We ran r2SCAN meta-GGA on La2Pd5Zn (#107) and found that its plasma frequency is 2.48 eV, its rms Fermi velocity is 2.83 ×10⁵ m/s, its resistivity times mean free path is 28.4 ×10⁻¹⁶ Ω m², its lowest plasma frequency is 2.34 eV, its highest plasma frequency is 2.54 eV and its resistivity times mean free path along best axis is 27.4 ×10⁻¹⁶ Ω m².
We ran r2SCAN meta-GGA on Sc8P3S4 (#12) and found that its shear modulus is 66.2 GPa, its Young's modulus is 162 GPa, its Poisson ratio is 0.22, its density is 3.39 g/cm³, its hydrostatic bulk modulus is 97.0 GPa and its universal anisotropy index is 0.41.
We ran r2SCAN+rVV10 on RbNa2Ge2Br7 (Imm2) and found that its band centre from the valence band top (filled shells, Br 4p) is -2.75 eV.
When Er2Cu2In (#127) is calculated with r2SCAN meta-GGA, the resistivity times mean free path along worst axis is 17.3 ×10⁻¹⁶ Ω m².
We ran r2SCAN meta-GGA on Ta3Pd2 (#139) and found that its reflectance (450 nm) is 52 %, its reflectance (550 nm) is 50 %, its reflectance (633 nm) is 53 % and its reflectance (650 nm) is 53 %.
When PdPt2Sn4 (R-3m) is calculated with r2SCAN meta-GGA, the shear modulus is 38.9 GPa, the Young's modulus is 105 GPa, the Poisson ratio is 0.35, the density is 10.9 g/cm³, the hydrostatic bulk modulus is 118 GPa and the universal anisotropy index is 0.47.
When ZnCoTi(PO4)3 (#161) is calculated with r2SCAN+U, the electrons per atom (filled shells, P 3p) is 1.0, the band centre from the valence band top (filled shells, P 3p) is -5.26 eV, the electrons per atom (filled shells, O 2p) is 5.1 and the band centre from the valence band top (filled shells, O 2p) is -3.05 eV.
When KTlRuCl6 (C2) is calculated with r2SCAN+rVV10, the hole mass (at 19° from [101]) is 2.9 m_e, the hole mass (along b) is 6.8 m_e and the hole mass (at 8° from [10−1]) is 22 m_e.